monoclinic VCsS2 (C2/c, No. 15), uniaxial ε_[010] = -3%, ε⊥ = 0
functional: DFT (PBEsol)
lowest Γ-point phonon frequency excluding acoustic modes (imaginary reported as negative): 47.70 cm⁻¹

orthorhombic W2VTiN2 (Imm2, No. 44)
functional: PET-OMAD-S (machine-learned potential)
remark: without LO-TO splitting
highest Γ-point phonon frequency: 675 cm⁻¹